Calculated properties

1. HgZn₆Se₇ (No. 160): TASK effective mass of electrons 0.16 m_0
2. MnFePd2Ni4 (P4/mmm), -0.5% biaxial strain in the (001) plane: DFT (PBEsol) cell parameter a 3.623 Å, c-axis lattice parameter 7.249 Å, D_calc 9.744 g/cm³, average nearest-neighbor distance ⟨d_NN⟩ 2.547 Å, distance from nickel to the closest atom in its first coordination shell 2.542 Å, longest Ni bond length in the first coordination shell 2.583 Å